HISS run on VPt2Ni [F222] finished: density of electronic states g(E) within roughly 0.4 eV on either side of the Fermi level = 0.574 states/eV per atom
DFT (PBEsol) run on Ca6LaTe8 [I4/mmm], neutral H interstitial, 30-atom cell finished: density of electronic states g(E) within roughly 0.4 eV on either side of the Fermi level = 0.287 states/eV per atom
DFT (PBEsol) run on tetragonal BiCa2O4 [I41/amd], Mo substitutional on Bi, 1 in 4 finished: density of electronic states g(E) within roughly 0.4 eV on either side of the Fermi level = 0.203 states/eV per atom, spin polarization around the Fermi energy = -12.58 %, net spin magnetization integrated over the cell = 0.919 μ_B, maximum local spin moment = 0.096 μ_B
DFT (PBEsol) run on monoclinic Pd8PtSr3 [C2/m], neutral Sr interstitial, 36-atom cell finished: density of electronic states g(E) within roughly 0.4 eV on either side of the Fermi level = 0.587 states/eV per atom
r2SCAN+rVV10 run on tetragonal AuCo2V2 [P4/mbm], neutral Co-on-vanadium antisite defect, 30-atom cell (remark: doubtful: the cells may be in different spin or electronic states, so their differences needn't come from the stated change) finished: density of electronic states g(E) within roughly 0.4 eV on either side of the Fermi level = 0.781 states/eV per atom, spin polarization around the Fermi energy = -7.55 %, net spin magnetization integrated over the cell = 1.813 μ_B, maximum local spin moment = 1.871 μ_B
r2SCAN+rVV10 run on SrNiGa3 [I4mm], neutral Ga vacancy (5-fold site), 25-atom cell finished: density of electronic states g(E) within roughly 0.4 eV on either side of the Fermi level = 0.499 states/eV per atom
OFR2 run on tetragonal Cd4Pt2Sr [P42/mnm] finished: density of electronic states g(E) within roughly 0.4 eV on either side of the Fermi level = 0.369 states/eV per atom
rMS-RPBEl run on tetragonal Ga3AuPd4Sr2 [P-4m2] finished: density of electronic states g(E) within roughly 0.4 eV on either side of the Fermi level = 0.446 states/eV per atom
DFT (PBEsol) run on tetragonal SnPd2SrAs [P4/nmm], neutral vacant As site, 30-atom cell (remark: doubtful: it relaxed to a cell whose proportions differ from the given one's by over 8%) finished: density of electronic states g(E) within roughly 0.4 eV on either side of the Fermi level = 0.489 states/eV per atom
DFT (PBEsol) run on trigonal Cu4Ni3Co3 [P3m1] finished: density of electronic states g(E) within roughly 0.4 eV on either side of the Fermi level = 0.841 states/eV per atom, spin polarization around the Fermi energy = -44.36 %, maximum local spin moment = 1.730 μ_B
r2SCAN meta-GGA run on La2Rh3Co2B4 [Fmmm], neutral B-on-Co antisite, 33-atom cell finished: density of electronic states g(E) within roughly 0.4 eV on either side of the Fermi level = 0.359 states/eV per atom
r2SCAN meta-GGA run on monoclinic TaZr5AsN5 [Cm], close pair finished: density of electronic states g(E) within roughly 0.4 eV on either side of the Fermi level = 0.326 states/eV per atom, energy of the pair relative to the two isolated defects = -1.270 eV
DFT (PBEsol) run on trigonal RhTlAgF6 [P312], neutral Cu at an interstitial site, 27-atom cell finished: density of electronic states g(E) within roughly 0.4 eV on either side of the Fermi level = 0.668 states/eV per atom, spin polarization around the Fermi energy = -21.44 %, net spin magnetization integrated over the cell = 1.945 μ_B, maximum local spin moment = 0.578 μ_B
r2SCAN meta-GGA run on MgSc2Ni [P4/mmm], Zn substituting for Mg, 1 in 8 finished: density of electronic states g(E) within roughly 0.4 eV on either side of the Fermi level = 0.702 states/eV per atom
DFT-LDA run on trigonal Al3Ir2 [P-3m1], neutral Kr at an interstitial site, 45-atom cell finished: density of electronic states g(E) within roughly 0.4 eV on either side of the Fermi level = 0.382 states/eV per atom
DFT (PBEsol) run on monoclinic Sc5O2 [C2/c], C substitutional on O, 12.5% C finished: density of electronic states g(E) within roughly 0.4 eV on either side of the Fermi level = 1.071 states/eV per atom